DFT results

We ran r2SCAN on C on Si's site next to P on Si's site in β-Si3N4 in P63/m (charge -3, C1 symmetry, local vibrational mode: the 2nd highest of 5 found about its light atoms, in a phonon gap) (remark: its lab check passed, but had no case like this; the defect has a further local mode, which wasn't calculated; further local modes may be missing) and found that its harmonic isotopic shift Δν relative to ¹²C on ¹³C labeling of the defect's C atom is -3.4 cm-1 and its ν_harm(¹⁵N) − ν_harm(¹⁴N) for substitution of one N at a distance of 1.71 Å from the defect P is -1.9 cm-1.

We ran r2SCAN on the F–C complex (F_i–C_Si) in elemental silicon (Si) (charge -1, Cs but nearly C2v symmetry, local vibrational mode: the highest of 3) and found that its harmonic isotopic shift Δν relative to ¹²C on ¹³C labeling of the defect's C atom is -22.1 cm-1.

We ran r2SCAN on the N–N complex (N_O–N_O) in m-hafnium dioxide (charge +1, at a 3-fold site of O, C1 symmetry, local vibrational mode: the only one, mainly a stretch of N-N) (remark: its lab check passed, but had no case like this) and found that its Δω_harm (¹⁴N → ¹⁵N at both defect N sites) is -37.1 cm-1.

We ran r2SCAN on the C–C complex (C_Si–C_O) in α-quartz silicon dioxide in #154 (charge 0, C1 symmetry, local vibrational mode: the 2nd highest of 3) (remark: its lab check passed, but had no case like this) and found that its Δω_harm (¹²C→¹³C at both defect C atoms) is -26.8 cm-1.

When the Li–Li complex (Li_i–Li_Ga) in gallium(III) nitride (GaN) (charge -1, Cs symmetry, local vibrational mode: the 7th highest of 9 found about its light atoms, mostly of atoms other than the defect's Li and Li, in a phonon gap) is calculated with r2SCAN (remark: its lab check passed, but had no case like this; further local modes may be missing), the isotope shift of the harmonic wavenumber (⁶Li in place of ⁷Li at both of the defect's Li) is 2.1 cm-1 and the ν_harm(¹⁵N) − ν_harm(¹⁴N) for substitution of one N at a distance of 1.90 Å from the defect Li is -7.8 cm-1.

When the O self-interstitial in alpha-aluminium oxide in #167 (charge -2, C2 symmetry, local vibrational mode: the 2nd highest of 2, mostly of atoms other than the defect's O) is calculated with r2SCAN (remark: its lab check passed, but had no case like this), the ν_harm(¹⁸O) − ν_harm(¹⁶O) for isotopic substitution of the defect O is -4.2 cm-1.

We ran r2SCAN on the O–O complex (O_i–O_C) in 4H-carborundum (4H polytype, charge 0, C1 but nearly Cs symmetry, local vibrational mode: the 3rd highest of 3, mostly of atoms other than the defect's O and O, in a phonon gap) (remark: its lab check passed, but had no case like this) and found that its ¹⁶O → ¹⁸O isotope shift of the harmonic frequency (both defect O atoms substituted) is -0.7 cm-1.

When Al on In's site next to C on O's site in bixbyite In2O3 in Ia-3 (charge +2, C1 symmetry, local vibrational mode: the highest of 7) is calculated with r2SCAN (remark: its lab check passed, but had no case like this; the structure may be metastable in r2SCAN), the harmonic isotopic shift Δν relative to ¹²C on ¹³C labeling of the defect's C atom is -33.4 cm-1.